C2(ads) → 2 C(ads) on Ru(0001); rev-vdW-DF2; C–C distance at the transition state (breaking bond) 2.03 Å; ν_imag of the transition state (magnitude, slab frozen) 366 cm-1; net QTAIM charge on the adsorbate in the transition state -0.99 e; ΔE_ZPE‡ for the forward reaction -0.05 eV
C6H6-covered Si-terminated C49-TiSi2(021) surface (cell axes a < c < b), 1.36 nm² cell; rev-vdW-DF2 (remark: not checked against measurements); integral adsorption energy per adsorbate at 0.7 nm⁻² (negative if bound) -0.49 eV; integral adsorption energy per adsorbate at 1.5 nm⁻² (negative if bound) -0.49 eV; integral adsorption energy per adsorbate at 2.2 nm⁻² (negative if bound) -0.48 eV; integral adsorption energy per adsorbate at 2.9 nm⁻² (negative if bound) -0.49 eV
otherwise H-covered Si(110), band of the rock of CH3 bonded to Si (mixed with the wag of SiH2 bonded to C and Si; Si-C stretch of CH3 bonded to Si; the lower in wavenumber of 2 such; one mode per cell) at the reacting site after the step SiH3CH3(g) → SiH2CH3* + H* (at two bonded surface atoms (bare Si and bare Si)), 1.3 nm² cell; r2SCAN+rVV10 (remark: the product may have lower forms); harmonic frequency ω 675 cm-1; harmonic wavenumber ν̃ of the deuterated analogue (D instead of H) 502 cm-1
metathesis reaction AlF3 + AlCl3 → AlClF2 + AlCl2F in the gas phase; CCSD(T)//ωB97X-D3(BJ) (remark: not checked against measurements); 298 K reaction enthalpy -0.2 kJ mol⁻¹
amorphous indium-gallium oxide (1:1 In:Ga), O atom (bonded to 3 In and 1 Ga; 3.20 Å from the defect) at an O vacancy (charge 0; the missing O was bonded to 1 In and 2 Ga; nearest metals Ga at 1.5 Å, Ga at 1.6 Å, In at 2.3 Å, In at 3.5 Å and Ga at 3.6 Å); r²SCAN (remark: not checked against measurements; a learned potential made the glass; includes a lasting rearrangement of the glass; with the core hole its sign may differ); initial-state O 1s core-level shift (CLS) from the mean O binding energy in the defect-free film 0.82 eV; initial-state ΔBE(O 1s) vs. the same atom without the defect 0.01 eV
Cu substituting for Ru at the Σ9 (221)[1-10] symmetric tilt grain boundary in CsCl-type RuAl, 1.25 solute atoms per nm²; RPBE (remark: not checked against measurements); segregation energy at the most favorable site relative to the corresponding bulk RuAl site, negative if segregating -0.18 eV
electron-impact fragmentation of IrOF2 gas into the cation IrOF⁺ and the atomic anion F⁻; r2SCAN-D4//ωB97X-D3(BJ) (remark: not checked against measurements); thermochemical threshold at 0 K 10.88 eV
Ni2Al3 (P-3m1), interstitial C, most stable site, C next to 1 Ni and 4 Al, C taken from diamond; r2SCAN+rVV10 on rescaled r2SCAN geometries (remark: not checked against measurements); solution energy E_sol excluding zero-point energy 2.92 eV